Task: estimate the r²SCAN shifted to the HSE06 gap + spin-orbit coupling result for monoclinic Tl3Bi2InS6 (C2/m, #12).
Answer: long-wavelength index of refraction 3.57, high-frequency dielectric constant 12.7, n at 589 nm 4.18, birefringence in the long-wavelength limit 0.160, Δn(589 nm) 0.322 and threshold energy for direct absorption of 1 per micrometer 1.36 eV

Task: estimate the r²SCAN+rVV10 shifted to the HSE06 gap result for rhombohedral PbSeBr6 (R-3, #148).
Answer: long-wavelength index of refraction 2.74, high-frequency dielectric constant 7.52, n at 589 nm 3.41, birefringence in the long-wavelength limit 0.029, Δn(589 nm) 0.116 and threshold energy for direct absorption of 1 per micrometer 1.96 eV

Q: What does r²SCAN+rVV10 shifted to the HSE06 gap give for monoclinic SeS (selenium monosulfide) (C2, #5)?
A: The long-wavelength index of refraction is 2.57, the high-frequency dielectric constant is 6.61, the n at 589 nm is 2.92, the birefringence in the long-wavelength limit is 0.507, the Δn(589 nm) is 0.864 and the threshold energy for direct absorption of 1 per micrometer is 2.47 eV.

Task: estimate the r²SCAN+rVV10 shifted to the HSE06 gap result for Ba2BiAlS5 (Pnma).
Answer: long-wavelength index of refraction 2.37, high-frequency dielectric constant 5.63, n at 589 nm 2.50, birefringence in the long-wavelength limit 0.062, Δn(589 nm) 0.083 and Abbe's number 14

Q: What does r²SCAN shifted to the HSE06 gap give for orthorhombic Mg2SnO4 (magnesium orthostannate) (Pbam, #55)?
A: The long-wavelength index of refraction is 1.78, the high-frequency dielectric constant is 3.17, the n at 589 nm is 1.80, the birefringence in the long-wavelength limit is 0.042, the Δn(589 nm) is 0.047 and the Abbe's number is 47.

Q: What does r²SCAN+U shifted to the HSE06 gap give for orthorhombic ZnNiSnO(PO4)2 (Pnma, #62)?
A: The long-wavelength index of refraction is 1.70, the high-frequency dielectric constant is 2.90, the n at 589 nm is 1.72, the birefringence in the long-wavelength limit is 0.043, the Δn(589 nm) is 0.046 and the Abbe's number is 54.

Q: What does r²SCAN shifted to the HSE06 gap give for orthorhombic Li5NI2 (Immm, #71)?
A: The long-wavelength index of refraction is 1.95, the high-frequency dielectric constant is 3.81, the n at 589 nm is 2.03, the birefringence in the long-wavelength limit is 0.026, the Δn(589 nm) is 0.032 and the Abbe's number is 17.

Task: estimate the r²SCAN+rVV10 shifted to the HSE06 gap result for trigonal FrKNaSb (P-3m1, #164).
Answer: long-wavelength index of refraction 2.66, high-frequency dielectric constant 7.06, n at 589 nm 2.93, birefringence in the long-wavelength limit 0.074, Δn(589 nm) 0.131 and threshold energy for direct absorption of 1 per micrometer 1.01 eV

Task: estimate the r²SCAN shifted to the HSE06 gap result for hexagonal Ag2V3PoS6 (P-62m, #189).
Answer: long-wavelength index of refraction 4.13, high-frequency dielectric constant 17.0, n at 589 nm 4.16, birefringence in the long-wavelength limit 0.116, Δn(589 nm) 1.531 and threshold energy for direct absorption of 1 per micrometer 0.77 eV

Q: What does r²SCAN shifted to the HSE06 gap give for monoclinic Ca11Mn2N10 (Cm, #8)?
A: The long-wavelength index of refraction is 2.29, the high-frequency dielectric constant is 5.26, the n at 589 nm is 2.33, the birefringence in the long-wavelength limit is 0.164, the Δn(589 nm) is 0.118 and the threshold energy for direct absorption of 1 per micrometer is 1.54 eV.

Task: estimate the r²SCAN+U+rVV10 shifted to the HSE06 gap result for trigonal CsDyVBr6 (P312, #149).
Answer: long-wavelength index of refraction 1.73, high-frequency dielectric constant 3.01, n at 589 nm 1.77, birefringence in the long-wavelength limit 0.013, Δn(589 nm) 0.016 and Abbe's number 32

Task: estimate the r²SCAN+rVV10 shifted to the HSE06 gap result for trigonal K3Ag2CeCl9 (P-3m1, #164).
Answer: long-wavelength index of refraction 2.22, high-frequency dielectric constant 4.91, n at 589 nm 1.20, birefringence in the long-wavelength limit 0.139, Δn(589 nm) 0.125 and threshold energy for direct absorption of 1 per micrometer 1.41 eV

Q: What does r²SCAN+rVV10 shifted to the HSE06 gap give for cubic Cs2PoCl6 (Fm-3m, #225)?
A: The long-wavelength index of refraction is 1.93, the high-frequency dielectric constant is 3.73, the n at 589 nm is 2.00, the Abbe's number is 18, the threshold energy for direct absorption of 1 per micrometer is 4.26 eV and the calculated onset energy in excess of the band gap Eg is 0.23 eV.
As measured, it has a refractive index of 1.86 (cubic, at 589 nm).

Q: What does r²SCAN+rVV10 shifted to the HSE06 gap give for Ba4TeSeS2 (P2/m)?
A: The long-wavelength index of refraction is 2.20, the high-frequency dielectric constant is 4.85, the n at 589 nm is 2.35, the birefringence in the long-wavelength limit is 0.006, the Δn(589 nm) is 0.008 and the threshold energy for direct absorption of 1 per micrometer is 2.84 eV.

Q: What does r²SCAN+U shifted to the HSE06 gap give for monoclinic NaCrW2O8 (P2/c, #13)?
A: The long-wavelength index of refraction is 2.14, the high-frequency dielectric constant is 4.59, the n at 589 nm is 2.21, the birefringence in the long-wavelength limit is 0.064, the Δn(589 nm) is 0.073 and the Abbe's number is 24.

Task: estimate the r²SCAN shifted to the HSE06 gap result for trigonal NdSiBO5 (P31, #144).
Answer: long-wavelength index of refraction 1.75, high-frequency dielectric constant 3.08, n at 589 nm 1.77, birefringence in the long-wavelength limit 0.021, Δn(589 nm) 0.023 and Abbe's number 68

Task: estimate the r²SCAN shifted to the HSE06 gap + spin-orbit coupling result for tetragonal RbMg4Bi2Sb (P4/mmm, #123).
Answer: long-wavelength index of refraction 3.16, high-frequency dielectric constant 9.96, n at 589 nm 3.95, birefringence in the long-wavelength limit 0.027, Δn(589 nm) 0.145 and threshold energy for direct absorption of 1 per micrometer 1.03 eV

Q: What does r²SCAN+rVV10 shifted to the HSE06 gap give for monoclinic SO3 (sulfur trioxide) (P21/c, #14)?
A: The long-wavelength index of refraction is 1.65, the high-frequency dielectric constant is 2.71, the n at 589 nm is 1.66, the birefringence in the long-wavelength limit is 0.026, the Δn(589 nm) is 0.025 and the Abbe's number is 69.

Q: What does r²SCAN+rVV10 shifted to the HSE06 gap give for monoclinic YAlSe3 (Pm, #6)?
A: The long-wavelength index of refraction is 2.27, the high-frequency dielectric constant is 5.17, the n at 589 nm is 2.43, the birefringence in the long-wavelength limit is 0.124, the Δn(589 nm) is 0.212 and the threshold energy for direct absorption of 1 per micrometer is 2.51 eV.

Task: estimate the r²SCAN+rVV10 shifted to the HSE06 gap result for orthorhombic Cs2Mn3S4 (Ibam, #72).
Answer: long-wavelength index of refraction 2.12, high-frequency dielectric constant 4.49, n at 589 nm 2.20, birefringence in the long-wavelength limit 0.094, Δn(589 nm) 0.118 and Abbe's number 17

Task: estimate the r²SCAN shifted to the HSE06 gap result for monoclinic KCeVO5 (C2/c, #15).
Answer: long-wavelength index of refraction 1.94, high-frequency dielectric constant 3.75, n at 589 nm 1.99, birefringence in the long-wavelength limit 0.158, Δn(589 nm) 0.174 and Abbe's number 23

Task: estimate the r²SCAN+rVV10 shifted to the HSE06 gap result for tetragonal AgAuGa2Se4 (I-4, #82).
Answer: long-wavelength index of refraction 2.96, high-frequency dielectric constant 8.77, n at 589 nm 3.17, birefringence in the long-wavelength limit 0.020, Δn(589 nm) 0.178 and threshold energy for direct absorption of 1 per micrometer 0.91 eV

Task: estimate the r²SCAN+rVV10 shifted to the HSE06 gap result for C10H8N2O2S (P-1).
Answer: long-wavelength index of refraction 1.87, high-frequency dielectric constant 3.49, n at 589 nm 1.94, birefringence in the long-wavelength limit 0.515, Δn(589 nm) 0.603 and Abbe's number 17

Q: What does r²SCAN shifted to the HSE06 gap give for monoclinic ZnC4O4·2H2O (C2/c, #15)?
A: The long-wavelength index of refraction is 1.69, the high-frequency dielectric constant is 2.84, the n at 589 nm is 1.72, the birefringence in the long-wavelength limit is 0.340, the Δn(589 nm) is 0.376 and the Abbe's number is 32.

Task: estimate the r²SCAN shifted to the HSE06 gap result for CsK2TcO4 (I-42m).
Answer: long-wavelength index of refraction 1.77, high-frequency dielectric constant 3.13, n at 589 nm 1.82, birefringence in the long-wavelength limit 0.041, Δn(589 nm) 0.058 and threshold energy for direct absorption of 1 per micrometer 2.90 eV

Q: What does r²SCAN+U shifted to the HSE06 gap give for NaUO3 (Pnma)?
A: The long-wavelength index of refraction is 2.01, the high-frequency dielectric constant is 4.04, the n at 589 nm is 2.06, the birefringence in the long-wavelength limit is 0.003, the Δn(589 nm) is 0.004 and the Abbe's number is 29.

Q: What does r²SCAN+rVV10 shifted to the HSE06 gap give for triclinic Y6RhBr10 (P-1, #2)?
A: The long-wavelength index of refraction is 2.71, the high-frequency dielectric constant is 7.33, the n at 589 nm is 2.06, the birefringence in the long-wavelength limit is 0.263, the Δn(589 nm) is 0.492 and the threshold energy for direct absorption of 1 per micrometer is 0.58 eV.

Q: What does r²SCAN+rVV10 shifted to the HSE06 gap give for CsScPo2 (P63/mmc)?
A: The long-wavelength index of refraction is 2.83, the high-frequency dielectric constant is 8.02, the n at 589 nm is 3.57, the birefringence in the long-wavelength limit is 0.238, the Δn(589 nm) is 0.572 and the threshold energy for direct absorption of 1 per micrometer is 1.86 eV.

Q: What does r²SCAN+rVV10 shifted to the HSE06 gap give for monoclinic C6H12Br2N4NiO2 (P21/c, #14)?
A: The long-wavelength index of refraction is 1.66, the high-frequency dielectric constant is 2.77, the n at 589 nm is 1.69, the birefringence in the long-wavelength limit is 0.059, the Δn(589 nm) is 0.063 and the Abbe's number is 45.

Q: What does r²SCAN shifted to the HSE06 gap give for tetragonal ordered Na2Se0.5S0.5 (P4/mmm, #123)?
A: The long-wavelength index of refraction is 1.86, the high-frequency dielectric constant is 3.47, the n at 589 nm is 1.95, the birefringence in the long-wavelength limit is 0.002, the Δn(589 nm) is 0.003 and the Abbe's number is 13.

Task: estimate the r²SCAN+rVV10 shifted to the HSE06 gap result for orthorhombic Cs2Se (cesium selenide) (Fdd2, #43).
Answer: long-wavelength index of refraction 1.95, high-frequency dielectric constant 3.81, n at 589 nm 2.06, birefringence in the long-wavelength limit 0.035, Δn(589 nm) 0.035 and Abbe's number 10

Task: estimate the r²SCAN+rVV10 shifted to the HSE06 gap result for monoclinic K2AgLaBr6 (P21/c, #14).
Answer: long-wavelength index of refraction 1.83, high-frequency dielectric constant 3.33, n at 589 nm 1.87, birefringence in the long-wavelength limit 0.013, Δn(589 nm) 0.015 and Abbe's number 28